Computed values

Task: estimate the r²SCAN+rVV10 result for IrN2O7 (Cm).
Answer: formation energy from the elements -0.4 eV/atom

Q: What does r2SCAN give for Mo₂SrO₄ (P-1, #2)?
A: The formation energy from the elements is -2.3 eV/atom.

Q: What does r2SCAN give for SnScLi (F-43m, #216)?
A: The formation energy from the elements is -0.5 eV/atom.

Task: estimate the r2SCAN result for TaZrN₃ (Pnma, #62).
Answer: formation energy from the elements -1.5 eV/atom